{"compound": "AlSb", "space_group": "F-43m", "system": "interstitial Zn, neutral", "method": "DFT (r2SCAN)", "Zn–Al interatomic distance (4 closest Al neighbours) [angstrom]": 2.70, "Zn–Al bond-stretching stiffness for each of the 4 Al atoms closest to Zn [eV/Å²]": 1.8, "Zn–Sb interatomic distance (6 closest Sb neighbours) [angstrom]": 3.14, "Zn–Sb bond-stretching stiffness for each of the 6 Sb atoms closest to Zn [eV/Å²]": 0.9}